DFT results

TASK predicts that monoclinic Hf3PtS8 (P2/m) (remark: doubtful) has a directionally averaged hole effective mass (harmonic mean) of 0.814 m0. PET-OMat-S (machine-learned potential) gives trigonal Al2GaB3N6 (P31m) a mean atomic volume of 9 Å3/atom. PET-OMAD-S+D3(BJ) (machine-learned potential) predicts that trigonal Cs2RbNa15As6 (P31m) has a B0 of 19 GPa. PBEsol predicts that cubic LaYRhCu (F-43m) has a B0 of 87 GPa.